Q: What does r2SCAN+rVV10 give for Bi4Se5 (space group C2/m)?
A: The total magnetic moment per atom is 0.0 Bohr magnetons per atom.

Task: estimate the r2SCAN+rVV10 result for TaCoAs2 (space group P63/mmc, hexagonal).
Answer: total magnetic moment per atom 0.0 Bohr magnetons per atom